DFT results

According to PET-OMat, quasi-harmonic to first order (on a structure that the potential relaxed and DFT didn't), YbAuCd [P-62m, No. 189] has a lattice thermal expansion coefficient (1/a)(da/dT) at room temperature with an ML potential of 18.2 ppm/K, a MLIP-predicted axial thermal expansion coefficient αb at room temperature of 18.2 ppm/K and a MLIP-predicted c-axis CTE at room temperature of 3.3 ppm/K.